First-principles data

rhombohedral FeGaF₆ in #148 | HSE06 hybrid DFT | largest absolute integrated magnetization in any Fe atomic sphere: 4.15 μB
monoclinic ScZr₃C₄ in #13 | r2SCAN meta-GGA | heat of formation: -0.85 eV atom⁻¹